First-principles data

monoclinic Tl2Zn2Si8O19 in C2 / r2SCAN / Si 3p orbital occupancy per atom: 0.9 / barycentre of the filled part of the Si 3p band referenced to the valence band edge Ev: -5.33 eV / O 2p orbital occupancy per atom: 5.2 / barycentre of the filled part of the O 2p band referenced to the valence band edge Ev: -3.36 eV